Relaxed structures from a DFT study of these cases:
- tetrakis(dimethylamido)hafnium adsorbed on a full inhibitor layer of aniline (bound by aniline → C6H6N* + ½ H2; 3.3 per nm²) on bare Ru(10-10)
- the reaction [C6H5N]H* + Hf(NMe2)4 → [C6H5N]Hf(NMe2)3* + HNMe2 (Hf(NMe2)4 = tetrakis(dimethylamido)hafnium) at a full inhibitor layer of aniline (bound by aniline → C6H6N* + ½ H2; 3.3 per nm²) on bare Ru(10-10)
- the reaction Hf(NMe2)4 → C8H23HfN4* + H* (by C-H scission; Hf(NMe2)4 = tetrakis(dimethylamido)hafnium) at a full inhibitor layer of aniline (bound by aniline → C6H6N* + ½ H2; 3.3 per nm²) on bare Ru(10-10)
- the reaction Hf(NMe2)4 → Hf(NMe2)3* + NMe2* (Hf(NMe2)4 = tetrakis(dimethylamido)hafnium) at a full inhibitor layer of aniline (bound by aniline → C6H6N* + ½ H2; 3.3 per nm²) on bare Ru(10-10)
- tetrakis(dimethylamido)hafnium adsorbed on a full inhibitor layer of aniline (bound by aniline → C6H6N* + ½ H2; 3.3 per nm²), less one molecule per cell, on bare Ru(10-10)
- the reaction Hf(NMe2)4 → C8H23HfN4* + H* (by C-H scission; Hf(NMe2)4 = tetrakis(dimethylamido)hafnium) at a full inhibitor layer of aniline (bound by aniline → C6H6N* + ½ H2; 3.3 per nm²), less one molecule per cell, on bare Ru(10-10)

They can include metastable forms and reference structures, such as a clean host or a free molecule. Learned potentials proposed many of the starting structures, and made any amorphous part.

A slab (C26H42HfN7Ru64), relaxed in r2SCAN+rVV10 with the first 32 atoms held:
140
Lattice="10.788 0 0 -5.394 8.5036 0 0 0 30" pbc="T T F"
Ru 0 1.063 6
Ru 2.697 1.063 6
Ru 5.394 1.063 6
Ru 8.091 1.063 6
Ru -2.697 5.315 6
Ru 0 5.315 6
Ru 2.697 5.315 6
Ru 5.394 5.315 6
Ru -1.349 3.189 6.779
Ru 1.349 3.189 6.779
Ru 4.046 3.189 6.779
Ru 6.743 3.189 6.779
Ru -4.045 7.441 6.779
Ru -1.348 7.441 6.779
Ru 1.349 7.441 6.779
Ru 4.046 7.441 6.779
Ru 1.349 1.063 8.336
Ru 4.045 1.063 8.336
Ru 6.743 1.063 8.336
Ru 9.44 1.063 8.336
Ru -1.349 5.315 8.336
Ru 1.349 5.315 8.336
Ru 4.046 5.315 8.336
Ru 6.743 5.315 8.336
Ru 0 3.189 9.114
Ru 2.697 3.189 9.114
Ru 5.394 3.189 9.114
Ru 8.091 3.189 9.114
Ru -2.697 7.441 9.114
Ru 0 7.441 9.114
Ru 2.697 7.441 9.114
Ru 5.394 7.441 9.114
Ru 0.002 1.072 10.702
Ru 2.699 1.067 10.715
Ru 5.391 1.063 10.702
Ru 8.094 1.061 10.694
Ru -2.7 5.313 10.698
Ru 0.01 5.314 10.707
Ru 2.694 5.305 10.708
Ru 5.387 5.315 10.702
Ru 6.743 3.183 11.434
Ru 1.356 7.445 11.446
Ru -1.341 3.176 11.479
Ru 1.349 3.166 11.506
Ru 4.029 3.198 11.497
Ru -1.353 7.44 11.452
Ru 4.049 7.443 11.482
Ru -4.039 7.454 11.484
Ru 6.684 1.05 12.948
Ru 6.795 5.299 12.938
Ru 4.019 1.035 12.992
Ru 9.375 1.043 13.006
Ru -1.312 5.329 12.962
Ru 1.321 5.348 12.964
Ru 4.074 5.347 13.03
Ru 1.357 1.048 13.076
Ru 5.413 3.192 13.707
Ru 8.078 3.196 13.722
Ru -2.658 7.351 13.714
Ru -0.007 3.211 13.824
Ru 2.703 3.238 13.816
Ru 5.458 7.395 13.757
Ru -0.024 7.468 13.765
Ru 2.637 7.484 13.756
N 0.683 0.434 14.994
C 9.12 1.081 15.19
C 4.663 5.53 15.198
C -0.267 1.41 15.322
C 5.49 4.351 15.493
C 3.276 5.456 15.539
H 5.11 6.499 15.537
H 8.882 0.088 15.584
C 8.175 2.142 15.556
H -2.299 6.36 15.55
N 2.539 6.578 15.598
H 1.413 0.322 15.695
C 4.895 3.093 15.823
C -2.14 3.467 15.827
C 2.681 4.18 15.792
H 6.49 4.568 15.826
N -0.048 7.757 15.751
C 0.17 2.613 15.913
C 3.452 2.981 15.882
C -0.712 3.717 15.916
H 1.582 6.376 15.884
H 7.22 1.821 15.951
H 0.763 8.247 16.119
H 1.699 4.26 16.226
H -0.39 4.665 16.334
C -2.306 7.142 16.337
H 3.044 2.106 16.38
H 5.47 2.346 16.355
H 1.143 2.619 16.368
H 8.025 4.158 16.382
C -1.098 7.832 16.606
H 6.519 6.638 17.051
C -3.369 7.213 17.242
C 4.377 0.076 17.804
H 9.207 1.522 17.823
H 4.602 8.452 17.938
H 5.305 0.591 18.035
H 0.567 5.423 18.136
H 8.242 0.071 18.159
H 6.294 4.006 18.244
C 9.201 0.574 18.377
H 6.932 2.361 18.374
C -3.289 7.999 18.384
H 1.899 3.357 18.483
C 3.301 0.166 18.662
C 6.573 3.215 18.957
C 0.105 5.272 19.126
H -0.919 5.653 19.071
H -4.128 8.073 19.065
H 5.644 2.907 19.468
C 1.454 3.319 19.49
N 0.119 3.881 19.522
H 3.39 0.762 19.563
N 9.396 0.811 19.79
H 1.436 2.268 19.798
H 0.669 5.904 19.83
N 7.583 3.662 19.885
H 6.94 5.677 19.953
H 2.142 3.856 20.163
H 4.809 7.405 20.226
Hf -1.411 2.787 20.314
H 3.064 7.539 20.456
C 7.142 4.829 20.625
C 4.012 8.091 20.556
H 6.22 4.629 21.192
H -2.88 5.15 21.338
H 4.173 8.303 21.615
N -1.138 2.907 22.316
H 7.811 1.898 22.502
H 0.663 3.956 22.457
C 8.59 2.347 23.131
C -0.105 3.533 23.106
H -0.507 4.346 23.73
H 8.962 1.56 23.803
H 0.379 2.815 23.786
H 8.104 3.112 23.755

A slab (C26H42HfN7Ru64, net moment 0.1 μB), relaxed in r2SCAN+rVV10 with the first 32 atoms held:
140
Lattice="10.788 0 0 -5.394 8.5036 0 0 0 30" pbc="T T F"
Ru 0 1.063 6
Ru 2.697 1.063 6
Ru 5.394 1.063 6
Ru 8.091 1.063 6
Ru -2.697 5.315 6
Ru 0 5.315 6
Ru 2.697 5.315 6
Ru 5.394 5.315 6
Ru -1.349 3.189 6.779
Ru 1.349 3.189 6.779
Ru 4.046 3.189 6.779
Ru 6.743 3.189 6.779
Ru -4.045 7.441 6.779
Ru -1.348 7.441 6.779
Ru 1.349 7.441 6.779
Ru 4.046 7.441 6.779
Ru 1.349 1.063 8.336
Ru 4.045 1.063 8.336
Ru 6.743 1.063 8.336
Ru 9.44 1.063 8.336
Ru -1.349 5.315 8.336
Ru 1.349 5.315 8.336
Ru 4.046 5.315 8.336
Ru 6.743 5.315 8.336
Ru 0 3.189 9.114
Ru 2.697 3.189 9.114
Ru 5.394 3.189 9.114
Ru 8.091 3.189 9.114
Ru -2.697 7.441 9.114
Ru 0 7.441 9.114
Ru 2.697 7.441 9.114
Ru 5.394 7.441 9.114
Ru -0.007 1.065 10.7
Ru 2.696 1.066 10.696
Ru 5.392 1.067 10.695
Ru 8.093 1.059 10.698
Ru -2.696 5.309 10.691
Ru 0.011 5.308 10.703
Ru 2.693 5.31 10.72
Ru 5.395 5.314 10.703
Ru 6.748 3.189 11.443
Ru -1.349 7.442 11.443
Ru -1.342 3.172 11.482
Ru 1.342 3.173 11.499
Ru 4.031 3.219 11.481
Ru 1.356 7.443 11.474
Ru 4.043 7.436 11.5
Ru -4.046 7.453 11.457
Ru 4.023 1.078 12.921
Ru 6.805 5.321 12.941
Ru 9.383 1.035 13.006
Ru 6.689 1.071 12.955
Ru -1.322 5.314 12.972
Ru 1.316 5.353 12.988
Ru 1.365 1.04 13.056
Ru 4.064 5.364 13.06
Ru 5.407 3.212 13.697
Ru 8.091 3.185 13.727
Ru -2.616 7.371 13.686
Ru -0.007 3.182 13.829
Ru 2.704 3.246 13.774
Ru 2.629 7.42 13.817
Ru 5.471 7.387 13.751
Ru -0.074 7.457 13.768
H 1.262 8.462 14.521
N 0.749 0.398 15.002
C 9.19 1.026 15.167
C -0.2 1.376 15.317
H 3.993 0.612 15.363
C 4.722 5.555 15.38
N -1.495 8.102 15.366
C 8.23 2.072 15.526
C 5.507 4.322 15.501
H 8.961 0.029 15.559
H 1.493 0.311 15.69
C 2.676 4.22 15.692
C 3.345 5.489 15.696
H 5.239 6.472 15.723
C 3.426 2.996 15.795
C 4.874 3.068 15.784
C -2.108 3.385 15.842
H 6.519 4.491 15.826
H 7.257 1.753 15.868
C 0.218 2.575 15.92
C -0.684 3.657 15.939
H -2.04 5.693 16.048
H 1.693 4.286 16.13
H 1.681 6.438 16.143
N 2.693 6.598 16.209
H 2.957 2.166 16.309
H 5.433 2.295 16.297
H 1.191 2.612 16.377
H 8.015 4.018 16.411
H -0.358 4.597 16.368
H 6.449 0.007 16.727
C -1.747 7.679 16.666
C -2.018 6.335 16.917
H 9.966 0.508 17.516
H 3.805 1.115 17.586
C 6.555 0.476 17.704
C 3.617 0.065 17.753
H 5.974 1.372 17.917
H 6.151 3.888 18.147
H 0.803 0.42 18.223
C -2.25 5.885 18.201
H -2.406 4.826 18.376
H 6.19 5.636 18.412
Hf 3.284 6.538 18.406
C 10.517 0.421 18.457
H 4.16 2.7 18.495
H 0.354 6.328 18.615
N 1.95 8.497 18.573
N 4.32 4.773 18.73
C 5.757 4.707 18.771
H -0.477 1.342 19.03
H 2.676 3.496 19.048
C -2.065 8.121 19.035
C 3.765 3.505 19.128
N 4.726 7.734 19.173
C -2.298 6.775 19.273
C 0.588 5.974 19.623
H 0.112 4.987 19.733
H 3.299 0.336 19.849
H 6.133 4.536 19.798
N 2.006 5.909 19.848
C 7.399 0.668 19.864
H 6.669 1.481 19.924
H 8.402 1.063 20.024
H 4.037 3.245 20.167
H -2.503 6.414 20.273
H 0.084 6.656 20.324
C 5.293 7.668 20.5
H -4.409 7.809 20.478
H 1.812 8.438 20.649
H 5.088 6.698 20.957
C 2.309 5.404 21.164
H 4.875 8.448 21.158
H 1.843 4.421 21.337
H 3.385 5.293 21.299
H 1.932 6.078 21.951

A slab (C26H42HfN7Ru64, net moment 0.2 μB), relaxed in r2SCAN+rVV10 with the first 32 atoms held:
140
Lattice="10.788 0 0 -5.394 8.5036 0 0 0 30" pbc="T T F"
Ru 0 1.063 6
Ru 2.697 1.063 6
Ru 5.394 1.063 6
Ru 8.091 1.063 6
Ru -2.697 5.315 6
Ru 0 5.315 6
Ru 2.697 5.315 6
Ru 5.394 5.315 6
Ru -1.349 3.189 6.779
Ru 1.349 3.189 6.779
Ru 4.046 3.189 6.779
Ru 6.743 3.189 6.779
Ru -4.045 7.441 6.779
Ru -1.348 7.441 6.779
Ru 1.349 7.441 6.779
Ru 4.046 7.441 6.779
Ru 1.349 1.063 8.336
Ru 4.045 1.063 8.336
Ru 6.743 1.063 8.336
Ru 9.44 1.063 8.336
Ru -1.349 5.315 8.336
Ru 1.349 5.315 8.336
Ru 4.046 5.315 8.336
Ru 6.743 5.315 8.336
Ru 0 3.189 9.114
Ru 2.697 3.189 9.114
Ru 5.394 3.189 9.114
Ru 8.091 3.189 9.114
Ru -2.697 7.441 9.114
Ru 0 7.441 9.114
Ru 2.697 7.441 9.114
Ru 5.394 7.441 9.114
Ru 0.003 1.06 10.702
Ru 2.688 1.065 10.702
Ru 5.399 1.054 10.697
Ru 8.1 1.064 10.709
Ru -2.694 5.311 10.701
Ru 0.001 5.306 10.704
Ru 2.699 5.314 10.725
Ru 5.387 5.309 10.712
Ru 6.74 3.195 11.442
Ru -1.338 3.179 11.495
Ru 1.341 3.205 11.474
Ru 4.037 3.217 11.476
Ru -4.054 7.432 11.451
Ru -1.353 7.436 11.452
Ru 1.356 7.438 11.47
Ru 4.048 7.44 11.489
Ru 4.023 1.075 12.918
Ru 1.386 1.049 12.953
Ru 9.435 1.029 13.029
Ru 6.68 1.064 12.953
Ru -1.335 5.325 12.99
Ru 1.307 5.335 13.005
Ru 6.785 5.337 12.974
Ru 4.064 5.357 13.084
Ru 5.387 3.177 13.698
Ru 8.078 3.158 13.714
Ru -2.64 7.418 13.707
Ru 0.005 3.122 13.797
Ru 2.685 3.237 13.762
Ru 5.466 7.365 13.772
Ru -0.064 7.485 13.778
Ru 2.662 7.509 13.758
H 1.296 6.547 14.59
C 8.882 0.779 15.2
H 3.909 0.549 15.41
N -1.453 8.042 15.395
C -0.508 0.857 15.535
C 8.054 1.967 15.495
N -5.178 8.23 15.627
H 3.062 8.304 15.563
C 3.289 2.722 15.745
C 4.737 2.737 15.743
C 5.408 3.993 15.667
C 4.662 5.231 15.744
H 7.047 1.77 15.829
C 0.093 2.137 15.755
C 8.658 3.216 15.835
C 2.572 3.971 15.811
C -0.689 3.316 15.875
H -4.227 8.424 15.936
H 6.433 4.064 15.986
H 5.207 6.117 16.04
H 2.786 1.837 16.112
H 5.252 1.867 16.131
C 3.304 5.175 16.095
H -1.302 5.591 16.083
H 1.071 2.102 16.207
H 1.576 3.962 16.223
H 8.102 3.958 16.392
H -0.245 4.158 16.385
C -1.522 7.581 16.709
H 1.711 6.119 16.761
N 2.73 6.171 16.826
H 1.375 8.294 16.836
C -1.384 6.217 16.96
H 3.568 1.004 17.659
C 6.638 0.209 17.831
C -1.706 8.441 17.808
H 6.04 1.114 17.942
H 6.782 4.61 17.992
H 9.485 0.873 18.069
C -1.356 5.726 18.252
H -1.247 4.658 18.417
H 6.49 6.31 18.393
H 5.148 2.951 18.503
H 0.385 0.923 18.591
C 6.333 5.285 18.736
H 1.222 4.345 18.822
N 1.784 8.152 18.833
C 10.14 0.749 18.934
N 4.935 5 18.945
Hf 3.422 6.402 18.861
C -1.694 7.939 19.105
C 4.766 3.612 19.299
C -1.497 6.587 19.341
H 3.715 3.364 19.458
N 4.598 7.942 19.524
H -0.886 1.554 19.653
H 6.913 5.15 19.664
H 3.572 0.122 19.935
C 1.342 4.419 19.909
C 6.918 0.228 20.145
H 6.306 1.131 20.077
H 5.318 3.356 20.221
H 1.672 3.43 20.272
H 0.345 4.6 20.336
N 2.278 5.461 20.261
H -1.482 6.202 20.353
H -4.263 7.965 20.396
H 7.87 0.454 20.627
C 5.473 7.786 20.667
H 1.01 7.982 20.75
H 5.409 6.771 21.069
H 5.217 8.491 21.474
C 2.49 5.531 21.686
H 3.202 6.322 21.937
H 2.884 4.584 22.089
H 1.555 5.747 22.228

A slab (C18H18N3Ru64, net moment 0.1 μB), relaxed in r2SCAN+rVV10 with the first 32 atoms held:
103
Lattice="10.788 0 0 -5.394 8.5036 0 0 0 27.5" pbc="T T F"
Ru 0 1.063 6
Ru 2.697 1.063 6
Ru 5.394 1.063 6
Ru 8.091 1.063 6
Ru -2.697 5.315 6
Ru 0 5.315 6
Ru 2.697 5.315 6
Ru 5.394 5.315 6
Ru -1.349 3.189 6.779
Ru 1.349 3.189 6.779
Ru 4.046 3.189 6.779
Ru 6.743 3.189 6.779
Ru -4.045 7.441 6.779
Ru -1.348 7.441 6.779
Ru 1.349 7.441 6.779
Ru 4.046 7.441 6.779
Ru 1.349 1.063 8.336
Ru 4.045 1.063 8.336
Ru 6.743 1.063 8.336
Ru 9.44 1.063 8.336
Ru -1.349 5.315 8.336
Ru 1.349 5.315 8.336
Ru 4.046 5.315 8.336
Ru 6.743 5.315 8.336
Ru 0 3.189 9.114
Ru 2.697 3.189 9.114
Ru 5.394 3.189 9.114
Ru 8.091 3.189 9.114
Ru -2.697 7.441 9.114
Ru 0 7.441 9.114
Ru 2.697 7.441 9.114
Ru 5.394 7.441 9.114
Ru -0.003 1.065 10.708
Ru 2.688 1.064 10.709
Ru 5.398 1.061 10.698
Ru 8.103 1.065 10.71
Ru -2.703 5.31 10.697
Ru 0.008 5.308 10.713
Ru 2.698 5.312 10.709
Ru 5.383 5.313 10.71
Ru 6.74 3.192 11.443
Ru -1.339 3.173 11.497
Ru 1.346 3.192 11.473
Ru 4.036 3.215 11.489
Ru -4.059 7.438 11.455
Ru -1.347 7.435 11.454
Ru 1.366 7.441 11.454
Ru 4.046 7.44 11.502
Ru 4.025 1.08 12.935
Ru 1.384 1.053 12.973
Ru 6.686 1.052 12.954
Ru -1.33 5.316 12.987
Ru 1.303 5.335 12.98
Ru 6.804 5.338 12.961
Ru 9.402 1.021 13.051
Ru 4.092 5.349 13.057
Ru 5.404 3.177 13.721
Ru 8.073 3.178 13.708
Ru -2.626 7.427 13.706
Ru -0.069 7.463 13.704
Ru 0.004 3.16 13.794
Ru 2.685 3.211 13.794
Ru 5.481 7.415 13.798
Ru 2.62 7.459 13.796
C 8.929 0.932 15.257
C 4.55 5.388 15.273
N -1.367 7.868 15.371
H 4.197 0.356 15.518
C 8.067 2.083 15.544
C -0.462 1.052 15.56
C 5.386 4.219 15.575
C 3.147 5.293 15.556
H 4.973 6.341 15.619
N 2.393 6.41 15.57
N -5.088 8.448 15.581
H 3.129 8.475 15.606
H 1.265 0.162 15.84
C 0.089 2.343 15.827
C 4.797 2.943 15.825
C 8.63 3.362 15.815
C 2.566 4.016 15.82
H 1.432 6.201 15.831
H 7.077 1.846 15.904
C 3.352 2.826 15.86
C -0.722 3.512 15.869
H 6.368 4.433 15.966
H 2.936 1.937 16.326
H 1.068 2.324 16.273
H 1.583 4.057 16.257
H 8.05 4.118 16.32
H -0.341 4.424 16.319
H 5.364 2.189 16.359
H -3.269 6.37 16.425
C -1.316 7.209 16.622
C -2.397 6.449 17.069
H 0.641 7.951 17.11
C -0.197 7.35 17.452
C -2.351 5.823 18.308
H -3.2 5.235 18.642
C -0.155 6.718 18.686
C -1.229 5.947 19.119
H 0.724 6.827 19.312
H -1.194 5.451 20.081

A slab (C26H42HfN7Ru64, net moment 0.1 μB), relaxed in r2SCAN+rVV10 with the first 32 atoms held:
140
Lattice="10.788 0 0 -5.394 8.5036 0 0 0 30" pbc="T T F"
Ru 0 1.063 6
Ru 2.697 1.063 6
Ru 5.394 1.063 6
Ru 8.091 1.063 6
Ru -2.697 5.315 6
Ru 0 5.315 6
Ru 2.697 5.315 6
Ru 5.394 5.315 6
Ru -1.349 3.189 6.779
Ru 1.349 3.189 6.779
Ru 4.046 3.189 6.779
Ru 6.743 3.189 6.779
Ru -4.045 7.441 6.779
Ru -1.348 7.441 6.779
Ru 1.349 7.441 6.779
Ru 4.046 7.441 6.779
Ru 1.349 1.063 8.336
Ru 4.045 1.063 8.336
Ru 6.743 1.063 8.336
Ru 9.44 1.063 8.336
Ru -1.349 5.315 8.336
Ru 1.349 5.315 8.336
Ru 4.046 5.315 8.336
Ru 6.743 5.315 8.336
Ru 0 3.189 9.114
Ru 2.697 3.189 9.114
Ru 5.394 3.189 9.114
Ru 8.091 3.189 9.114
Ru -2.697 7.441 9.114
Ru 0 7.441 9.114
Ru 2.697 7.441 9.114
Ru 5.394 7.441 9.114
Ru 0 1.064 10.693
Ru 2.704 1.065 10.696
Ru 5.392 1.058 10.71
Ru 8.094 1.063 10.683
Ru -2.703 5.327 10.698
Ru 0.007 5.32 10.711
Ru 2.695 5.309 10.708
Ru 5.389 5.303 10.701
Ru -1.352 3.186 11.47
Ru 1.342 3.167 11.501
Ru 4.019 3.199 11.485
Ru 6.759 3.188 11.459
Ru -4.032 7.45 11.475
Ru -1.351 7.438 11.468
Ru 1.36 7.443 11.452
Ru 4.045 7.431 11.48
Ru 6.804 5.321 12.943
Ru 4.024 1.028 12.98
Ru 6.676 1.04 12.96
Ru 9.361 1.046 12.952
Ru -1.317 5.312 12.983
Ru 1.32 5.346 12.97
Ru 4.05 5.354 13.044
Ru 1.363 1.035 13.053
Ru 5.396 3.201 13.675
Ru 8.055 3.202 13.742
Ru 5.444 7.402 13.742
Ru -0.034 3.146 13.782
Ru 2.686 3.22 13.792
Ru -2.654 7.357 13.818
Ru 0.015 7.469 13.781
Ru 2.693 7.492 13.79
N 0.575 0.519 14.904
C 8.999 0.929 15.083
C -0.426 1.446 15.206
C 4.7 5.525 15.291
C 7.931 1.879 15.399
H 6.957 1.432 15.519
C 5.508 4.329 15.452
H 1.324 0.387 15.592
C 3.321 5.421 15.595
H 5.183 6.476 15.615
H 3.53 8.453 15.575
H 3.408 0.379 15.728
H 6.534 4.512 15.714
N 0.018 7.191 15.732
C 3.466 2.946 15.807
C 4.918 3.062 15.768
C 2.689 4.149 15.751
H -1.501 5.745 15.818
H 1.606 6.474 15.8
N -2.537 8.036 15.796
N 2.636 6.586 15.875
C -0.144 2.575 16.029
H 0.108 5.123 15.954
H 1.693 4.184 16.164
H 3.02 2.109 16.328
H 5.508 2.366 16.349
C 8.246 2.989 16.253
C -0.52 5.967 16.251
H 5.316 0.659 16.41
H 0.831 2.625 16.498
C -1.235 3.255 16.612
H -3.546 5.781 16.726
C 0.319 8.194 16.71
H 7.46 3.481 16.808
H 1.406 8.353 16.841
C -2.802 7.747 17.104
H -0.601 5.996 17.34
H -1.053 3.996 17.375
C -3.34 6.507 17.499
H -0.118 7.945 17.677
H 3.294 1.136 17.91
H 4.195 3.656 17.93
C 2.871 0.167 18.149
Hf 2.962 6.647 18.097
H -0.402 1.226 18.303
H 5.349 8.012 18.524
H 1.812 3.985 18.578
N 8.696 0.026 18.713
H 8.184 2.063 18.772
C -3.507 6.183 18.833
C 10.111 0.333 18.877
H 6.815 0.958 18.888
C 4.487 3.989 18.922
H 5.555 3.741 19.048
N 1.304 5.991 19.036
H 0.136 4.235 19.073
H 6.914 5.196 19.087
N 4.231 5.399 19.092
C 7.854 1.103 19.189
C 1.171 4.56 19.251
C -2.731 8.349 19.478
H -0.69 6.463 19.561
H 3.937 3.387 19.664
C 0.342 6.706 19.848
C -3.211 7.094 19.844
H 0.463 7.785 19.762
H 10.374 0.509 19.931
H 2.9 0.581 20.241
H 7.884 1.185 20.285
H 1.426 4.276 20.283
C 4.432 5.783 20.481
H 4.279 6.855 20.63
H 5.452 5.552 20.818
H 0.455 6.443 20.911
H -3.343 6.835 20.886
H 3.736 5.246 21.145

A slab (C26H42HfN7Ru64, net moment 0.1 μB), relaxed in r2SCAN+rVV10 with the first 32 atoms held:
140
Lattice="10.788 0 0 -5.394 8.5036 0 0 0 30" pbc="T T F"
Ru 0 1.063 6
Ru 2.697 1.063 6
Ru 5.394 1.063 6
Ru 8.091 1.063 6
Ru -2.697 5.315 6
Ru 0 5.315 6
Ru 2.697 5.315 6
Ru 5.394 5.315 6
Ru -1.349 3.189 6.779
Ru 1.349 3.189 6.779
Ru 4.046 3.189 6.779
Ru 6.743 3.189 6.779
Ru -4.045 7.441 6.779
Ru -1.348 7.441 6.779
Ru 1.349 7.441 6.779
Ru 4.046 7.441 6.779
Ru 1.349 1.063 8.336
Ru 4.045 1.063 8.336
Ru 6.743 1.063 8.336
Ru 9.44 1.063 8.336
Ru -1.349 5.315 8.336
Ru 1.349 5.315 8.336
Ru 4.046 5.315 8.336
Ru 6.743 5.315 8.336
Ru 0 3.189 9.114
Ru 2.697 3.189 9.114
Ru 5.394 3.189 9.114
Ru 8.091 3.189 9.114
Ru -2.697 7.441 9.114
Ru 0 7.441 9.114
Ru 2.697 7.441 9.114
Ru 5.394 7.441 9.114
Ru 0.006 1.067 10.702
Ru 2.697 1.061 10.707
Ru 5.391 1.058 10.713
Ru 8.094 1.072 10.69
Ru -2.703 5.326 10.697
Ru 0.003 5.316 10.705
Ru 2.698 5.302 10.711
Ru 5.39 5.305 10.696
Ru 1.347 7.448 11.446
Ru -1.352 3.192 11.472
Ru 1.339 3.162 11.52
Ru 4.018 3.182 11.477
Ru 6.754 3.191 11.464
Ru -4.028 7.444 11.478
Ru -1.348 7.442 11.464
Ru 4.046 7.447 11.47
Ru 4.032 1.03 12.992
Ru 6.674 1.062 12.964
Ru 9.404 1.057 12.974
Ru -1.325 5.332 12.984
Ru 1.33 5.344 12.984
Ru 4.014 5.332 12.961
Ru 6.809 5.317 12.956
Ru 1.36 1.015 13.083
Ru 5.378 3.262 13.677
Ru 5.427 7.326 13.727
Ru 2.69 7.462 13.686
Ru -0.035 3.2 13.774
Ru 8.051 3.159 13.756
Ru 2.702 3.271 13.808
Ru -2.627 7.345 13.837
Ru 0.046 7.492 13.785
N 0.554 0.408 14.927
C 8.954 0.782 15.09
C -0.473 1.295 15.201
C 7.895 1.752 15.369
C 5.515 4.452 15.441
H 6.915 1.332 15.523
H 1.289 0.314 15.629
H 6.567 4.601 15.596
C 4.749 5.679 15.6
H 3.449 8.284 15.566
H 0.207 5.232 15.655
H 3.401 0.351 15.781
C 3.514 3.061 15.824
C 4.957 3.175 15.787
C 2.727 4.275 15.751
N 0.323 7.299 15.766
N -2.486 7.97 15.796
C -0.171 2.509 15.898
C 8.211 2.974 16.045
C 3.406 5.548 15.972
H 5.281 6.532 16.035
H 1.742 4.243 16.195
H -1.254 5.993 16.229
H 3.078 2.212 16.34
H 5.558 2.473 16.347
C -1.244 3.301 16.332
C -0.166 6.041 16.278
H 5.255 0.756 16.362
H 0.803 2.593 16.365
H 1.856 6.708 16.417
H 7.446 3.486 16.609
H -3.325 5.633 16.604
N 2.82 6.515 16.754
C 0.264 8.339 16.777
H -1.057 4.128 16.998
C -2.884 7.658 17.068
H 6.651 0.068 17.199
H 0.148 5.887 17.321
C -3.338 6.368 17.394
H -0.375 8.039 17.609
H 9.519 0.732 17.674
H 2.932 1.096 17.935
C 2.56 0.095 18.126
H 2.995 3.676 18.278
C 9.584 0.946 18.742
C -3.734 6.033 18.675
H 8.96 1.831 18.946
H 4.531 3.068 18.89
H 6.709 5.023 18.874
Hf 3.025 6.551 18.85
H -0.161 1.21 18.966
C 3.616 3.611 19.178
H 0.93 4.451 19.41
C -3.223 8.253 19.41
H -0.592 5.357 19.465
N 3.752 8.305 19.509
N 1.155 6.537 19.647
N 3.906 4.926 19.706
C -3.682 6.973 19.703
H -0.567 7.75 19.824
H 3.078 2.986 19.91
C 0.428 5.304 19.879
H 6.373 0.097 19.998
H 2.237 0.494 20.197
C 0.455 7.668 20.22
H -3.972 6.71 20.712
H 5.626 4.359 20.805
C 9.211 0.032 20.936
C 4.646 4.843 20.943
H 0.332 5.08 20.953
H 8.633 0.922 21.224
H 10.246 0.18 21.278
H 0.368 7.578 21.315
H 4.826 5.836 21.358
H 3.398 7.687 21.488
H 4.101 4.254 21.697

A slab (C18H18N3Ru64, net moment 0.2 μB), relaxed in r2SCAN+rVV10 with the first 32 atoms held:
103
Lattice="10.788 0 0 -5.394 8.5036 0 0 0 27.5" pbc="T T F"
Ru 0 1.063 6
Ru 2.697 1.063 6
Ru 5.394 1.063 6
Ru 8.091 1.063 6
Ru -2.697 5.315 6
Ru 0 5.315 6
Ru 2.697 5.315 6
Ru 5.394 5.315 6
Ru -1.349 3.189 6.779
Ru 1.349 3.189 6.779
Ru 4.046 3.189 6.779
Ru 6.743 3.189 6.779
Ru -4.045 7.441 6.779
Ru -1.348 7.441 6.779
Ru 1.349 7.441 6.779
Ru 4.046 7.441 6.779
Ru 1.349 1.063 8.336
Ru 4.045 1.063 8.336
Ru 6.743 1.063 8.336
Ru 9.44 1.063 8.336
Ru -1.349 5.315 8.336
Ru 1.349 5.315 8.336
Ru 4.046 5.315 8.336
Ru 6.743 5.315 8.336
Ru 0 3.189 9.114
Ru 2.697 3.189 9.114
Ru 5.394 3.189 9.114
Ru 8.091 3.189 9.114
Ru -2.697 7.441 9.114
Ru 0 7.441 9.114
Ru 2.697 7.441 9.114
Ru 5.394 7.441 9.114
Ru -0.002 1.072 10.705
Ru 2.696 1.065 10.703
Ru 5.392 1.066 10.701
Ru 8.097 1.065 10.7
Ru -2.703 5.312 10.694
Ru 0.011 5.305 10.709
Ru 2.692 5.305 10.707
Ru 5.387 5.314 10.706
Ru 6.743 3.189 11.443
Ru 1.363 7.444 11.443
Ru -1.344 3.172 11.487
Ru 1.35 3.166 11.509
Ru 4.027 3.212 11.494
Ru -1.347 7.44 11.453
Ru 4.047 7.442 11.486
Ru -4.048 7.452 11.464
Ru 4.018 1.085 12.946
Ru 6.817 5.315 12.948
Ru 9.38 1.032 13.015
Ru 6.675 1.052 12.961
Ru -1.323 5.302 12.98
Ru 1.314 5.341 12.975
Ru 4.068 5.351 13.037
Ru 1.362 1.039 13.072
Ru 5.411 3.208 13.719
Ru 8.077 3.17 13.729
Ru -2.602 7.369 13.704
Ru -0.056 7.463 13.692
Ru -0.008 3.197 13.83
Ru 2.703 3.239 13.83
Ru 5.465 7.381 13.761
Ru 2.61 7.486 13.768
N 0.717 0.411 15.007
C 9.144 1.027 15.202
C 4.636 5.55 15.209
C -0.248 1.375 15.337
N -1.364 7.897 15.362
H 4.205 0.391 15.473
C 5.477 4.378 15.504
C 3.245 5.462 15.549
H 8.912 0.034 15.598
C 8.183 2.074 15.559
H 5.082 6.515 15.562
N 2.492 6.577 15.613
H 1.468 0.326 15.687
C 4.903 3.113 15.844
C -2.155 3.401 15.835
C 2.67 4.178 15.807
H 6.476 4.609 15.833
H 7.228 1.734 15.936
C 0.168 2.59 15.918
C 3.458 2.989 15.901
C -0.734 3.677 15.93
H 1.545 6.355 15.916
H 1.692 4.246 16.254
H 3.05 2.128 16.427
H 5.494 2.392 16.399
H 1.141 2.618 16.371
H 7.989 4.082 16.371
H -0.429 4.625 16.361
H -3.236 6.386 16.426
C -1.311 7.279 16.632
C -2.38 6.505 17.086
H 0.626 8.07 17.123
C -0.205 7.464 17.472
C -2.338 5.908 18.339
H -3.177 5.307 18.674
C -0.167 6.863 18.722
C -1.229 6.076 19.16
H 0.7 7.005 19.357
H -1.194 5.605 20.134
